Simulation summary

rhombohedral GdS$_2$Tl (R$\bar{3}$m) by PBEsol+U+SOC => net moment 1.74 μB per atom
tetragonal MoPt$_6$Zn (P4/mmm) by PBEsol (remark: without LO-TO splitting) => top optical phonon 216 cm⁻¹
NaPt2Se3 (R-3m) by r2SCAN => lowest optical phonon at the zone centre (negative if imaginary) 61.91 cm⁻¹, lattice thermal conductivity across the c axis at 300 K 3.364 W/(m K), lattice thermal conductivity along the c axis at 300 K 0.518 W/(m K)
MgAgAl4 (C2/m), +0.8% biaxial strain in the (001) plane by HSE06 => density of states within about 0.2 eV of the Fermi level 0.283 states/eV per atom, energy relative to the unstrained cell 0.802 meV/atom, mean in-plane stress, positive in tension 0.783 GPa
In3AlP2Sb2 (Cm) by PBEsol => energy of formation -0.14 eV per atom
tetragonal BaLaO$_5$Ti$_2$ (P4/mmm) by MACE-MPA-0 (machine-learned potential) => bulk modulus 152 GPa
cubic AsBa$_2$LuO$_6$ (Fm$\bar{3}$m) by HSE06+BSE => refractive index at 589 nm with excitons 2.080
monoclinic K$_2$Na$_2$O$_4$Si (C2/m) by PBEsol => mean electron mass 0.33 electron masses